DFT results

Sc4LiCu2Zn in R-3m was studied in PET-MAD-S 1.6 (machine-learned potential), where its average volume per atom equals 18 Å^3/atom.
Within PET-OMat-S (machine-learned potential), MgMnTeO6 in P312 (at 8 GPa) (remark: not the ground state) is found to have an average volume per atom of 11 Å^3/atom.
V2Cu in Fmmm was studied in MACE-MPA-0 (machine-learned potential), where its average volume per atom equals 13 Å^3/atom.
Within GGA-PBEsol, AuPd2AgSn2 in P3m1 is found to have an average volume per atom of 18 Å^3/atom.